Calculated properties

Q: What does binary-encounter-Bethe (BEB) theory on G0W0 levels//ωB97X-D3(BJ) give for gaseous Cu(OH)(iPr-amd) (name: (N,N'-diisopropylacetamidinato)(hydroxo)copper) (remark: not checked against measurements)?
A: The total electron-impact ionization cross section at 8 eV is 0.0228 Å², the total electron-impact ionization cross section at 10 eV is 0.387 Å², the total electron-impact ionization cross section at 12 eV is 1.19 Å², the total electron-impact ionization cross section at 15 eV is 3.74 Å², the total electron-impact ionization cross section at 20 eV is 9.77 Å² and the total electron-impact ionization cross section at 30 eV is 19.1 Å².

Task: estimate the r2SCAN result for H_O (one H on an O site) in amorphous In-W-Zn oxide with In:W:Zn = 3:1:2 (W–H–In bridge in charge state 0, W–H 1.91 Å, H–In 1.97 Å, min. H···O separation 2.50 Å) (remark: a learned potential made the glass).
Answer: Bader charge of H -0.52 e

Q: What does RPBE give for S diffusion along the coincidence interface of Ru(0001) with Si-terminated 3C-SiC(111) (4:3 surface unit cells, twist angle 30°, in-plane strain in SiC of 1.4% and 1.4%) (remark: the same calculation in r2SCAN missed its lab check; an idealized interface)?
A: The segregation energy from its most stable site in bulk Ru (negative if bound) is -1.27 eV.

Task: estimate the r2SCAN+rVV10//rev-vdW-DF2 result for H loss from SiH₂I₂* to give SiHI₂* and H* on the Si-terminated (112) facet of tetragonal-phase WSi₂ already carrying 5.6 I adatoms per nm² (slab area 1.24 × 10⁻¹⁴ cm² per cell) (remark: not checked against measurements; the surface itself rearranges; the layer rearranges into a higher form than its reference, and a lower one may exist; the layer has a lower arrangement that the search missed; may include a further rebuilding of the surface).
Answer: reaction energy (each species adsorbed separately) 0.21 eV

Q: What does TASK give for H_i near SiO₂ on polar-face 4H-SiC (model 3) (d = 1.4 Å into a-SiO₂, interface 1 (4H-SiC Si face, (0001)), 1C bonded at charge +1, 1C bonded at charge -1) (remark: one site in one model; its rebonding leaves an atom further out short of a bond; the same calculation in HSE06 missed its lab check)?
A: The effective correlation energy U (charge 0) is 0.69 eV.

Task: estimate the HSE06-D3(BJ)//r2SCAN+rVV10 result for the reaction O-H* + Cr(acac)3 → O-Cr(acac)2* + Hacac (first ligand exchange) on α-cristobalite SiO₂(101) surface with a single-silanol density of 4.9 nm⁻² (slab model with a 1.63 nm² lateral cell) (remark: r2SCAN+rVV10 missed its lab check on barriers; the path ends above the lowest product, and the step's own rise may be far lower; the saddle may be that of another motion).
Answer: overall barrier (largest rise from any state to a later one, desorption included) 1.40 eV

Q: What does r2SCAN give for cleavage through a sheet of interstitial Ni in the (111) plane of silicon [Fd3̄m, #227] (1.95 Ni atoms/nm² (1 per 4 primitive surface cells), charge-neutral supercell, cleaved between atomic layers 2.36 Å apart) (remark: not checked against measurements; may depend on the slab's thickness; less certain, as the guest may lift the face's reconstruction)?
A: The change in the relaxed work of separation per Ni atom (its segregation energy from the crystal to the new surface, negative if it embrittles) is -1.17 eV, the relative change in the relaxed work of separation (from the pure crystal's) is -12.1 % and the relaxed work of separation (both faces together) is 2.66 J/m².

Q: What does RPBE on rescaled r2SCAN geometries give for interstitial P in RhAl [Pm-3m] (under 1 bar of P2, if no compound forms) (remark: not checked against measurements; the small cell strains the interstitial, raising its energy)?
A: The log10 of the solubility in P atoms per host atom (100 °C) is -64.8, the log10 of the solubility in P atoms per host atom (400 °C) is -37.8 and the log10 of the solubility in P atoms per host atom (800 °C) is -25.3.

Q: What does DD-PBE0 on HSE06 geometries give for Au on Si's site in 4H-SiC [P63mc] (4H polytype, charge -2, spin 1/2, on the hexagonal site of Si, about Cs symmetry, nucleus: Si with 4 C at 1.80 to 1.90 Å, 3.12 Å from the atom with the most spin, mean of 2 alike)?
A: The net spin on the atom (in its Voronoi cell) is 0.005 electrons.

Q: What does transition-state theory on r2SCAN+rVV10 give for a single B adatom on the W(100) surface (remark: this method missed its lab check on barriers; the slab's magnetism may be an artefact; the prefactor is assumed, and may be tenfold off)?
A: The rate per path of hopping in the second easiest direction (25 °C) is 1.5e-25 s⁻¹, the rate per path of hopping in the second easiest direction (100 °C) is 6.7e-18 s⁻¹, the rate per path of hopping in the second easiest direction (250 °C) is 3.4e-09 s⁻¹ and the rate per path of hopping in the second easiest direction (400 °C) is 0.00023 s⁻¹.

Q: What does HSE06 on r2SCAN geometries give for an O atom (bonded to 2 Ga and 2 Zn; 2.72 Å from the defect) at an O vacancy (charge +2; the missing O was bonded to 3 Ga and 1 Zn; nearest metals Ga at 2.1 Å, Ga at 2.3 Å, Ga at 2.3 Å, Zn at 2.4 Å and Ga at 3.0 Å) in amorphous In-Ga-Zn oxide (In:Ga:Zn = 1:3:2) (remark: such values missed their lab check; a learned potential made the glass)?
A: The quadrupole coupling C_Q of ¹⁷O is 2.82 MHz.

Task: estimate the B3LYP-D4/C-PCM with 12 explicit outer waters result for aqueous-phase [Sn(NH₂OH)(OH)(H₂O)₂]+ (seesaw, singlet, ligand bound by 1 O on N, protonated at amine N; ligand, in any protonation state: hydroxylamine).
Answer: mean bond length from Sn to the ligand's O on N 2.233 Å, mean bond length from Sn to hydroxide 2.111 Å, mean bond length from Sn to water 2.534 Å, number of hydrogen bonds donated to the outer waters 7 and number of hydrogen bonds accepted from the outer waters 4